{"compound": "rhombohedral RbLaO2", "space_group": "R-3m", "method": "G0W0 with the Bethe-Salpeter equation (from r2SCAN)", "calculated optical energy gap from BSE on top of G0W0 [eV]": 4.86, "lowest G₀W₀-BSE excitation energy at Q = 0 [eV]": 4.86, "calculated exciton binding energy E_b accounted for in the optical band gap [eV]": 0.57}
{"compound": "Sr2Si(CN2)4", "space_group": "I-4", "method": "G0W0 with the Bethe-Salpeter equation (from r2SCAN)", "calculated optical energy gap from BSE on top of G0W0 [eV]": 5.69, "lowest G₀W₀-BSE excitation energy at Q = 0 [eV]": 5.69, "calculated exciton binding energy E_b accounted for in the optical band gap [eV]": 1.55}
{"compound": "I6BrCl", "space_group": "P1", "method": "G0W0 with the Wannier-Mott model (from r2SCAN)", "remark": "with the binding by the Wannier-Mott model", "calculated optical energy gap from BSE on top of G0W0 [eV]": 2.12}
{"compound": "orthorhombic Sc(SO4)Br", "space_group": "Pnma", "method": "G0W0 with the Bethe-Salpeter equation (from r2SCAN)", "calculated optical energy gap from BSE on top of G0W0 [eV]": 5.25, "lowest G₀W₀-BSE excitation energy at Q = 0 [eV]": 5.26, "calculated exciton binding energy E_b accounted for in the optical band gap [eV]": 1.38}
{"compound": "scheelite calcium tungstate", "method": "G0W0 with the Bethe-Salpeter equation (from r2SCAN)", "calculated optical energy gap from BSE on top of G0W0 [eV]": 5.08, "lowest G₀W₀-BSE excitation energy at Q = 0 [eV]": 5.08, "calculated exciton binding energy E_b accounted for in the optical band gap [eV]": 1.49}
{"compound": "Si-wadeite (potassium tetrasilicate)", "method": "G0W0 with the Bethe-Salpeter equation (from r2SCAN)", "remark": "estimated for the indirect exciton, with the direct one at 7.75 eV", "calculated optical energy gap from BSE on top of G0W0 [eV]": 7.38}
{"compound": "tetragonal H2SiO2", "space_group": "P41212", "method": "G0W0 with the Bethe-Salpeter equation (from r2SCAN)", "calculated optical energy gap from BSE on top of G0W0 [eV]": 9.47, "lowest G₀W₀-BSE excitation energy at Q = 0 [eV]": 9.47, "calculated exciton binding energy E_b accounted for in the optical band gap [eV]": 1.60}
{"compound": "orthorhombic BaSi6ON8", "space_group": "Imm2", "method": "G0W0 with the Bethe-Salpeter equation (from r2SCAN)", "calculated optical energy gap from BSE on top of G0W0 [eV]": 5.79, "lowest G₀W₀-BSE excitation energy at Q = 0 [eV]": 5.88, "calculated exciton binding energy E_b accounted for in the optical band gap [eV]": 0.64}